DFT results

Calculations on a 2H-AlGaN₂ layer (5 µm, 1.2e16 cm⁻³ doping) with Band-to-band tunnelling model with HSE06 gap and PBE momentum matrix elements yield a log10 of the tunneling current density at breakdown of -15.5 A/cm².